Task: estimate the DFT-r2SCAN result for O trapped at a vacancy of V in VC (space group Fm-3m) (O next to 5 V, host C displaced off the lattice sites) (remark: run without spin, though r2SCAN would give the crystal moments).
Answer: lowest of the three local vibrational mode energies of O (host atoms fixed) 44 meV, second-lowest of the three local vibrational mode energies of O (host atoms fixed) 46 meV and highest O vibrational frequency ħω in the rigid-lattice approximation 55 meV

Q: What does PBEsol on rescaled r²SCAN geometries give for phosphorus in an interstitial position in Ni2Al3 (space group P-3m1) (host Al forced off its site and replaced there by P, exposed to 1 bar P2 gas, compound formation suppressed) (remark: not checked against measurements)?
A: The base-10 logarithm of the solid solubility of phosphorus at 800 °C in atoms per matrix atom is -2.4.

Task: estimate the r²SCAN+rVV10 result for an isolated Ge atom on 2×1-reconstructed Si(100) with each dimer atom capped by one Cl (remark: not checked against measurements; a lower site may have been missed; probably depends on the cell's size; one such structure, met by chance).
Answer: adsorption energy referenced to the free atom, for the incorporated or reconstructed state -2.361 eV

Task: estimate the DFT-r2SCAN result for a Ga atom (bonded to 4 O; 2.35 Å from the defect) at an O vacancy (charge +2; the missing O was bonded to 1 In and 2 Ga; nearest metals Ga at 2.1 Å, In at 2.3 Å, Ga at 2.4 Å, Ga at 3.0 Å and In at 3.5 Å) in amorphous In-Ga-O with In:Ga = 1:1 (remark: such values missed their lab check; a learned potential made the glass).
Answer: ⁷¹Ga quadrupole coupling constant (C_Q) 12.6 MHz and asymmetry parameter η of the electric field gradient tensor 0.80

Task: estimate the rev-vdW-DF2 result for Co(tmeda)Cl2 adsorbed on Co/Si-terminated CoSi(100) precovered with 10.2 H per nm² (1.56 nm² cell, tmeda: tetramethylethylenediamine).
Answer: shortest interfacial Co–Si bond, adsorbate Co to surface Si 2.20 angstrom, shortest cobalt-cobalt bond from adsorbate to surface 2.60 angstrom, shortest interfacial N–Co bond, adsorbate N to surface Co 2.29 angstrom, shortest interfacial Cl–Co bond, adsorbate Cl to surface Co 2.23 angstrom, longest C-N bond length in the adsorbate 1.49 angstrom and d(C–C) in the adsorbate 1.52 angstrom

Task: estimate the r²SCAN-D4/SMD//B3LYP-D4 with no outer waters result for the aqueous conversion of [Zn(NH2OH)3(H2O)3]²⁺ (octahedral, singlet, ligand bound by 1 O on N and 2 amine N, protonated at O on N ×2 and amine N) to [Zn(NH2OH)3(H2O)2]²⁺ (trigonal bipyramidal, singlet, ligand bound by 3 amine N, protonated at O on N ×3) (balanced by liquid water; ligand, in any protonation state: hydroxylamine) (remark: not checked against measurements).
Answer: standard Gibbs energy change (ΔG°, 25 °C) 14.3 kJ mol⁻¹

Task: estimate the rev-vdW-DF2 result for an ordered monolayer of the thiol C12H26S (R-SH → RS* + ½ H2, R = dodecyl) on bare β-Mo2N(001) (5.54 molecules per nm², 1 per cell) (remark: not checked against measurements; r2SCAN+rVV10's magnetism here may be an artefact).
Answer: bare-surface work function Φ0 4.14 eV

Task: estimate the RPBE//r²SCAN+rVV10 result for the ligand transfer F* + Ga(NMe2)3 → NMe2* + GaF(NMe2)2, which hands NMe2 to the added Al atom (originally bonded to 5 F) on AlF3/α-AlF3(01-12) with one AlF3 unit added (1.92 nm² supercell) (remark: r2SCAN+rVV10 missed its lab check on barriers; a higher saddle may lie on the way; the saddle may be that of another motion).
Answer: activation energy from the adsorbed state 1.09 eV, relative energy of the transition state, with the separated reactants as zero 0.90 eV and reverse reaction barrier with the products still adsorbed 1.53 eV

Task: estimate the LAK on r²SCAN geometries result for an O atom (bonded to 3 In; 3.88 Å from the defect) at an O vacancy holding two H (charge +2; as one H on metal and a hydroxyl; the missing O was bonded to 2 In and 2 Zn; nearest metals Zn at 2.2 Å, In at 2.2 Å, Zn at 2.3 Å, In at 2.6 Å and In at 2.9 Å) in amorphous In-Zn-O with In:Zn = 2:1 (remark: such values missed their lab check; a learned potential made the glass; includes a lasting rearrangement of the glass).
Answer: electric quadrupole coupling constant C_Q of the O-17 nucleus 3.28 MHz

Q: What does transition-state theory on RPBE//r²SCAN+rVV10 give for the reaction NH3(g) + CH3* → NH2* + CH4(g) (exchange with a surface group; the molecule's H atom bonds to the surface group's C atom, and the rest of the molecule stays on the surface) at a surface B atom next to N on otherwise unpassivated GaN(10-10) surface (N-H at a neighbouring site, 1.32 nm² periodic surface cell) (remark: not checked against measurements)?
A: The base-10 logarithm of the per-site rate (s⁻¹, per free site) of barrier crossing from the gas at 1 Torr and 700 °C is -1.6, the base-10 logarithm of the per-site rate (s⁻¹, per free site) of barrier crossing from the gas at 1 Torr and 900 °C is -0.8, the base-10 logarithm of the per-site rate (s⁻¹, per free site) of barrier crossing from the gas at 1 Torr and 1100 °C is -0.2, the log₁₀ of the first-order rate constant for reaction from the adsorbed state, in s⁻¹, at 700 °C is 4.8, the log₁₀ of the first-order rate constant for reaction from the adsorbed state, in s⁻¹, at 900 °C is 6.3 and the log₁₀ of the first-order rate constant for reaction from the adsorbed state, in s⁻¹, at 1100 °C is 7.4.

Q: What does r²SCAN+rVV10 give for the band of the rock of CH2 bonded to C and N (mixed with the skeletal bend at CH2 bonded to two C; the 4th highest in wavenumber of 4 such; one mode per cell) at the reacting site after the step O-H* + SiMe3(NC4H8) → O-SiMe2(NC4H8)* + CH4 on hydroxylated α-cristobalite SiO2(101) (single silanols, 4.9 OH/nm²) (1.6 nm² surface cell) (remark: the product may have lower forms)?
A: The contribution of the assigned motion to the band is 38 %.

Task: estimate the LC-ωPBE-D3(BJ)/SMD//B3LYP-D4 result for Zr silicate Zr-O scission by OH⁻ (ZrF3-OSi(OH)3 cluster, aqueous phase) (3 extra explicit H2O, [etchant] = 1 M, hydrolysis pathway) (remark: this method missed its lab check; the metal has fewer neighbors than in many solids, so may react far more easily than its film; the metal may hold too few waters; ωB97M-V's barriers on metals are below measured ones; forms with a further bridge, which can be much lower, were left out).
Answer: maximum Gibbs energy rise from the reactants or any minimum to a later transition state at 25 °C 44.5 kJ mol⁻¹ and log10 of the pseudo-first-order Eyring rate constant per bond in s⁻¹ at 25 °C and 1 mol/L etchant 5.0

Task: estimate the DFT-HSE06 result for a magnesium-on-hafnium substitution neighboring a titanium-on-hafnium substitution in monoclinic hafnium oxide (space group P21/c) (total magnetic moment 0 μB for q = 0 and 1 μB for q = -1, metastable configuration at q = -1) (remark: one charge is never the lowest (negative U)).
Answer: ΔQ (0/-1) 1.68 amu^½ Å and largest atomic displacement between the 0 and -1 charge states 0.15 angstrom

Q: What does transition-state theory on HSE06-D3(BJ)//r²SCAN+rVV10 give for the reaction SiH4(g) → SiH3* + H* (dissociative adsorption; SiH3 goes to the As atom and H to the Ga atom) at two top atoms that face each other across a trough (bare Ga and bare As) on bare GaAs(110) surface (1.35 nm² supercell) (remark: r2SCAN+rVV10 missed its lab check on barriers)?
A: The base-10 logarithm of the per-site rate (s⁻¹, per free site) of barrier crossing from the gas at 1 Torr and 400 °C is 1.5, the base-10 logarithm of the per-site rate (s⁻¹, per free site) of barrier crossing from the gas at 1 Torr and 550 °C is 1.6, the base-10 logarithm of the per-site rate (s⁻¹, per free site) of barrier crossing from the gas at 1 Torr and 700 °C is 1.7, the log₁₀ of the first-order rate constant for reaction from the adsorbed state, in s⁻¹, at 400 °C is 7.6, the log₁₀ of the first-order rate constant for reaction from the adsorbed state, in s⁻¹, at 550 °C is 8.2 and the log₁₀ of the first-order rate constant for reaction from the adsorbed state, in s⁻¹, at 700 °C is 8.6.

Q: What does DFT-r2SCAN give for Ni substituting for In at the P core of the full 60° dislocation in indium phosphide (space group F-43m) (Burgers vector 1/2⟨110⟩, line along ⟨110⟩, glide plane (111), core structure: glide set, with a 5/7 ring and a single period, one defect per 16.7 Å of line) (remark: not checked against measurements; includes the potential of a charged line, which depends on the cell)?
A: The ε(+1/0) − E_VBM,bulk at the core is 0.84 eV.

Task: estimate the RPBE//rev-vdW-DF2 result for the reaction Ru(C2H5)Cp(CO)2* + O* → Ru(C2H5)Cp(CO)* + CO2* on Ru(0001) precovered with 7.5 O per nm² (supercell area of 1.59 nm²) (remark: an adsorbed state may be short-lived; the barrier may be far too high, as the path may not begin at the reactant's lowest pose; the barrier may be too low, as DFT didn't follow the whole path).
Answer: energy barrier measured from the isolated adsorbed reactants 2.28 eV

Task: estimate the r²SCAN+rVV10 result for the reaction Si-O + H2S → Si-SH + H-O of one molecule with one Si-O bond in organosilicate glass (SiCOH) with CH3/Si = 1 (Si22C22O33H66 model) (on average for 3 bonds taken as representative) (remark: this method missed its lab check on reaction energies; the glass is a bond-switching model).
Answer: product-state energy with the free molecule plus empty glass as the zero of energy (negative = more stable) 0.85 eV

Task: estimate the r²SCAN on r²SCAN+rVV10 geometries result for the reaction Al-N + H2 → Al-H + H-N of one molecule with one Al-N bond in a-Al3O3N (scission of one typical 1.85 Å bond, first shell of attacked Al: 2 O + 2 N, of departing N: 4 Al, Al–N–Al angles involving this bond 85°, 107° and 125°) (remark: barely checked against measurements; a learned potential made the glass; other bonds change too; probably about 0.2 eV too low, to judge by coupled cluster on molecules; the search is unsure in glasses with a metal; includes the molecule's move from another atom, where it may react more easily; the attacked bond doesn't fully break).
Answer: activation energy relative to the molecule's lowest-energy state next to the bond 1.13 eV

Task: estimate the DFT-HSE06 result for O on C's site next to Sc on Si's site in 4H-SiC (space group P63mc) (in its lowest form at each charge) (remark: not checked against measurements).
Answer: defect level E(+1/0) − Ev, hydrostatic strain with ΔV/V₀ = -1.5% 2.566 eV, defect level E(+1/0) − Ev, hydrostatic strain with ΔV/V₀ = +1.5% 2.411 eV, (+1/0) charge transition level above the VBM at +2% biaxial strain in the (001) plane 2.230 eV, ε(+1/0) − E_VBM for the lowest-energy orientation under [100] uniaxial stress at -1% strain 2.435 eV and ε(+1/0) − E_VBM for the lowest-energy orientation under [100] uniaxial stress at +1% strain 2.375 eV

Q: What does DFT-HSE06 give for argon in an interstitial position in wurtzite indium nitride (remark: a lower state may be missing; this method missed its lab check)?
A: The only stable charge state q is 0.00 e.

Q: What does r²SCAN-D4/SMD//B3LYP-D4 give for the aqueous cleavage of the Si-N bond of Si(NH2)2(OH)-NHSiH3 (a cluster model of silicon nitride) by H3PO4 (1 further explicit water, etchant at 1 mol/L, associative path) (remark: this method missed its lab check)?
A: The ΔG(separated reactants → reactant complex) at 25 °C is -33.1 kJ mol⁻¹, the Gibbs free energy of the first intermediate (adduct) relative to the separated reactants at 25 °C is -72.4 kJ mol⁻¹, the Gibbs energy ΔG at 25 °C of transition state 2 (2 hydrogen transfers) referenced to infinitely separated reactants is -46.5 kJ mol⁻¹, the ΔG(IM2) relative to isolated reactants (adduct, T = 25 °C) is -51.6 kJ mol⁻¹, the Gibbs energy ΔG of transition state 3 (hydrogen transfer step) with respect to infinitely separated reactants at 25 °C is -39.6 kJ mol⁻¹ and the ΔG(INT3, adduct) vs. separated reactants at 25 °C is -53.5 kJ mol⁻¹.

Q: What does PBEsol on r²SCAN geometries give for manganese diffusion via vacancies in tantalum nitride (space group P-62m) (substitutional on the Ta site, paired with V_Ta) (remark: not checked against measurements; may not be converged with the cell's size)?
A: The solute–vacancy binding enthalpy at 0 K (positive when the pair is bound) is -0.31 eV.

Q: What does PBEsol ΔSCF on r²SCAN+rVV10 geometries give for an O atom (in C2H5O; bonded to C, and to Y of the surface; accepting 2 H bonds from O) of reacted EtOH (split into C2H5O (on Y) and H (on O)) on surface-hydroxylated bixbyite-structured Y2O3(111) bearing 3.1 bridge-bonded OH per nm² (θ = 0.52 nm⁻²) (remark: not checked against measurements; other products may be lower)?
A: The O 1s core-level binding-energy shift from O bonded to H and C in ethanol vapor is -4.54 eV.

Q: What does DFT-HSE06 give for a substitutional gallium dopant neighboring fluorine in an interstitial position in diamond-cubic germanium (lowest-energy configuration for each charge state)?
A: The change in defect formation energy at -1.5% volumetric strain under hydrostatic deformation, charge state 0 is 121 meV, the change in defect formation energy at +1.5% volumetric strain under hydrostatic deformation, charge state 0 is -119 meV, the formation energy shift for q = 0 under -2% in-plane biaxial strain on (001), energetically preferred orientation is 204 meV and the change in defect formation energy at -1% strain under uniaxial stress along [110] for charge state 0, most favorable orientation is 19 meV.

Task: estimate the r²SCAN on HSE06 geometries result for a hafnium-on-lanthanum substitution neighboring a lanthanum vacancy in hexagonal lanthanum oxide (space group P-3m1) (charge -3, spin 1/2, about C1 symmetry, nucleus: La with 7 O at 2.32 to 2.76 Å, 3.86 Å from the atom with the most spin) (remark: not fully relaxed; probably depends on the cell's size).
Answer: N↑ − N↓ in the atom's Voronoi cell 0.007 electrons

Q: What does r²SCAN+rVV10//rev-vdW-DF2 give for the reaction MoCp2* → Mo(Cp)* + (Cp)* on Mo/Si-terminated tetragonal MoSi2(110) (remark: this method puts whole depositions too far uphill)?
A: The surface reaction energy ΔE, each adsorbate in its own cell is 0.05 eV.

Q: What does DFT-r2SCAN give for Mg on Hf's site in a stack of amorphous HfO2 and amorphous SiO2 between TiN(001) electrodes with 1.7 more O per nm² (2.5 Å from the electrode's outer plane at interface 1 (with the amorphous HfO2), at a site bonded to 1 N + 6 O, 8.6×10¹³ per cm²) (remark: one site in one model; only its sign was checked against measurements)?
A: The shift of the metal/oxide barrier for electrons (positive toward higher effective work function) is 0.30 eV.

Q: What does HSE06 on r²SCAN+rVV10 geometries give for GaN with dual cation substitution by Be (25%) and Sn (25%) in the layered-hexagonal (h-BN-type) phase, layers held planar (fully relaxed, single Ga24Be12Sn12N48 SQS) (remark: this method missed its lab check)?
A: The computed bandgap (counting any defect levels) is 1.3 eV.

Q: What does r²SCAN+rVV10//rev-vdW-DF2 give for the reaction Hf(NH2)CpCl3* → HfCp(NH)Cl3* + H* on Hf/N-terminated HfN(100) (remark: this method puts whole depositions too far uphill)?
A: The surface reaction energy ΔE, each adsorbate in its own cell is -0.97 eV.

Q: What does DFT (LDA) give for tetragonal P42/nmc Hf0.5Zr0.5O2 co-doped with Al on 6.25% of cation sites and Cl on 3.12% of anion sites (fully relaxed, single Hf15Zr15Al2O62Cl2 SQS) (remark: not checked against measurements; the cell is held, and may deform if free)?
A: The tr(ε∞)/3 is 5.29.

Q: What does transition-state theory on RPBE with r²SCAN+rVV10's prefactor give for a single Cu adatom on Mo(211) (remark: the same calculation in r2SCAN+rVV10 missed its lab check on barriers)?
A: The surface-diffusion hop rate per path, lowest-barrier direction, 25 °C is 7.6e+07 s⁻¹, the surface-diffusion hop rate per path, lowest-barrier direction, 100 °C is 6.1e+08 s⁻¹, the surface-diffusion hop rate per path, lowest-barrier direction, 250 °C is 6.5e+09 s⁻¹ and the surface-diffusion hop rate per path, lowest-barrier direction, 400 °C is 2.4e+10 s⁻¹.

Task: estimate the r²SCAN on HSE06 geometries result for a lithium-on-magnesium substitution neighboring a scandium-on-magnesium substitution in rocksalt magnesium oxide (charge +1, spin 1/2, about Cs symmetry, nucleus: O with 5 Mg at 2.06 to 2.11 Å and 1 Li at 2.07 Å, 2.99 Å from the atom with the most spin, mean of 2 alike) (remark: HSE06, which gave the structure, may spread the hole too far).
Answer: CQ(¹⁷O) -1.26 MHz and N↑ − N↓ in the atom's Voronoi cell 0.067 electrons